Simulation summary

| crystal | space group | functional | result |
|---|---|---|---|
| AlGa2AsSe3 | No. 8 | r2SCAN+rVV10 | minimum aluminum–selenium bond distance d_min 2.31 Å; minimum gallium–selenium bond distance d_min 2.34 Å; minimum gallium–arsenic bond distance d_min 2.43 Å |
| SnZr4Sb7 | No. 6 | r2SCAN | N(E_F) including spin-orbit coupling 0.27 per eV per atom |